Compound, Symmetry, System, Method, Remark, Initial-state part of the Ga 2p shift (relative to the perfect crystal) [eV], Final-state (screening) part of the Ga 2p shift (relative to the perfect crystal) [eV]
zinc-blende GaAs, F-43m, "O on As's site next to Si on Ga's site, charge +2, atom: Ga with 1 O at 1.99 Å and 3 As at 2.45 to 2.56 Å, 2.0 Å from the defect", r2SCAN ΔSCF, "such values missed their lab check, which had only other elements; one k-point can split like atoms by about 0.3 eV", 0.60, 0.20